Simulation summary

Se-doped AlP (F-43m, 3.8×10²⁰ cm⁻³, 1.56% of P sites substituted), neutral dopants in a periodic supercell, undoped r2SCAN lattice parameters, without SOC
functional: r2SCAN
remark: not checked against measurements
shift on doping of the lowest level into which the conduction band edge splits: -0.098 eV
spectral weight of the lowest level into which the conduction band edge splits: 33 %
shift on doping of the second-lowest level into which the conduction band edge splits: 0.005 eV
spectral weight of the second-lowest level into which the conduction band edge splits: 67 %